First-principles data

According to r²SCAN, the (10-12) surface of Sc3PtCu2 in P-3m1 has a surface formation energy of 1.41 J m-2.
According to r²SCAN, a (30-31) slab of Zr3Cu4Si2 in #189 has a surface formation energy of 2.12 J m-2.